DFT results

formula; symmetry; system; method; substitution energy [eV]
NaBiZr2O6; R3; Pb on the Bi site, on 1 of 4 sublattice sites; PET-OMat-S (machine-learned potential); 0.76
La5Rh2Au; Fmmm; Pd on the Rh site, on 1 of 8 sublattice sites; DFT-PBEsol; 0.06